DFT results

CaS3 (space group Aea2), -0.75% biaxial strain in the (001) plane / GAM / energy relative to the unstrained structure: 0.469 meV/atom / average in-plane stress (σxx + σyy)/2 (tensile > 0): -0.369 GPa
In4Al2NSbAs4 (space group Pm), +1.5% uniaxial strain along [100] / DFT-r2SCAN / energy relative to the unstrained structure: 1.501 meV/atom / uniaxial stress (+ tensile, − compressive): 1.299 GPa
MgLiCuSnS4 (space group I-4), +3% biaxial strain in the (001) plane / DFT-PBEsol / energy relative to the unstrained structure: 6.271 meV/atom / average in-plane stress (σxx + σyy)/2 (tensile > 0): 1.566 GPa
Mg2Hg3Se3Te2 (space group R3m), +3% biaxial strain in the (0001) plane / PET-OMAD-S+D3(BJ) (machine-learned potential) / energy relative to the unstrained structure: 12.06 meV/atom / average in-plane stress (σxx + σyy)/2 (tensile > 0): 2.155 GPa